{"formula": "Cu1 O8 P2 Sr1 Zn1", "sg": "P-1, triclinic", "xc": "r2SCAN", "total magnetic moment per atom [Bohr magnetons per atom]": 0.00}
{"formula": "Ac(SeO3)Cl", "sg": "Pnma", "xc": "r2SCAN", "minimum selenium–oxygen bond distance d_min [Å]": 1.68, "minimum actinium–oxygen bond distance d_min [Å]": 2.44, "minimum actinium–chlorine bond distance d_min [Å]": 2.96}
{"formula": "Cu1 Pd1 Si2 Zr1", "sg": "I-4m2, tetragonal", "xc": "r2SCAN", "resistivity × MFP, worst axis [×10⁻¹⁶ Ω m²]": 17.9}
{"formula": "Cr1 O6 Pb1 Pu1", "sg": "P-31c, trigonal", "xc": "r2SCAN", "saturation magnetisation μ_0M_s [T]": 0.36}
{"formula": "Ba1 Cu1 La2 S4", "sg": "Cmcm, orthorhombic", "xc": "r2SCAN+rVV10", "interband ε_2 at 0.5 eV": 1.7, "interband ε_2 at 0.75 eV": 9.2, "interband ε_2 at 1 eV": 7.1, "interband ε_2 at 1.25 eV": 4.9, "interband ε_2 at 1.5 eV": 1.3, "interband ε_2 at 2 eV": 1.1}
{"formula": "Ga3 Nb1 Ru4", "sg": "Pmmm, orthorhombic", "xc": "r2SCAN", "optical reflectivity R at 450 nm [%]": 53, "optical reflectivity R at 550 nm [%]": 51, "optical reflectivity R at 633 nm [%]": 49, "optical reflectivity R at 650 nm [%]": 49}
{"formula": "Br2 Cd1 Ga2 I2", "sg": "C2/m, monoclinic", "xc": "r2SCAN+rVV10", "Cd 4d PDOS per atom integrated over occupied states": 10, "cadmium 4d band centre (filled states only, valence band top at zero) [eV]": -8.19, "Ga 4s PDOS per atom integrated over occupied states": 1.9, "gallium 4s band centre (filled states only, valence band top at zero) [eV]": -3.19, "Ga 4p PDOS per atom integrated over occupied states": 1.0, "I 5p PDOS per atom integrated over occupied states": 5.4}
{"formula": "Ge3 La2 Rh4 Zr1", "sg": "P-4m2, tetragonal", "xc": "r2SCAN", "interband ε_2 at 3 eV": 17, "interband ε_2 at 5 eV": 9.0}